ThNiGe (space group No. 194) / DFT-r2SCAN / G 44 GPa / Young's modulus E 117 GPa
LiIn$_{2}$GaAs$_{2}$Te$_{2}$ (space group No. 115) / r2SCAN+rVV10 / G 18 GPa / Young's modulus E 48 GPa
Li6MgTe4 (space group R-3m) / r2SCAN+rVV10 / G 19 GPa / Young's modulus E 48 GPa
Mg$_{2}$Ta$_{2}$Mo$_{3}$N$_{8}$ (space group No. 63) / DFT-r2SCAN / G 198 GPa / Young's modulus E 476 GPa
Hf$_{3}$W$_{2}$(PO$_{4}$)$_{6}$ (space group No. 146) / r2SCAN+U / G 50 GPa / Young's modulus E 131 GPa
Nb$_{4}$In$_{2}$C$_{3}$ (space group No. 164) / r2SCAN+rVV10 / G 91 GPa / Young's modulus E 234 GPa
Ga$_{3}$Si$_{4}$S$_{3}$ (space group No. 156) / r2SCAN+rVV10 / G 29 GPa / Young's modulus E 72 GPa
Mg$_{3}$Ni$_{2}$ (space group No. 65) / DFT-r2SCAN / G 28 GPa / Young's modulus E 73 GPa
Bi$_{3}$SbS$_{6}$ (space group No. 26) / r2SCAN+D4 / G 16 GPa / Young's modulus E 41 GPa
Sc$_{3}$Ta$_{2}$Pb$_{2}$B$_{8}$ (space group No. 166) / DFT-r2SCAN / G 105 GPa / Young's modulus E 250 GPa
Ag$_{2}$Co$_{2}$O$_{7}$ (space group No. 227) / DFT-r2SCAN / G 72 GPa / Young's modulus E 192 GPa
Na$_{3}$Cd$_{2}$SbO$_{6}$ (space group No. 12) / DFT-r2SCAN / G 50 GPa / Young's modulus E 127 GPa